Ba3CoV2O9 (P-3m1) / hybrid DFT (HSE06) / calculated energy band gap 1.7 eV
C2H4N2O2 (P21/c) / r²SCAN+D3(BJ) / calculated energy band gap 3.9 eV
Rb5AuO2Se (P4/mmm) / hybrid DFT (HSE06) / calculated energy band gap 2.5 eV
YTi2N3 (I4/mmm), -1% biaxial strain in the (001) plane / PBEsol+DMFT / calculated energy band gap 0.0 eV
Y3TaO7 (Cmcm) / evGW0@r²SCAN / calculated energy band gap 5.9 eV
C11H15CuCl2N2O2 (P1), at a pressure of 2 GPa / DD-PBE0 / calculated energy band gap 2.3 eV
Nb2VN3 (Cm), +2.4% strain along [100], no Poisson relaxation / DFT (r2SCAN) / calculated energy band gap 0.0 eV
CsLaO2 (R-3m) / DFT-PBEsol / calculated energy band gap 2.5 eV
CrPd8 (I4/mmm), spins alternating (101) planes / rVV10 / calculated energy band gap 0.0 eV
C18H14O2Se2 (P-1) / HSE06+D3(BJ) / calculated energy band gap 1.1 eV
PtAg3Au3In5 (P3m1) / DFT-PBEsol / calculated energy band gap 0.0 eV
AuCu (Pm-3m) / GW (G0W0@PBEsol) / calculated energy band gap 0.0 eV
Ag2HgSiSe2Te2 (Pm), -3.6% strain applied along the [001] axis / M06-SX / calculated energy band gap 0.7 eV
Hf2Zr2S7Se (P3m1), +1% uniaxial strain along [0001] / HSE06+D3 / calculated energy band gap 1.2 eV
Fe12Ga2SiGe (I4/mmm), no spin / DFT-PBEsol / calculated energy band gap 0.0 eV
ordered Cd0.4Hg0.6S (R3m), +1.2% strain applied along the [1-100] axis / hybrid DFT (HSE06) / calculated energy band gap 0.9 eV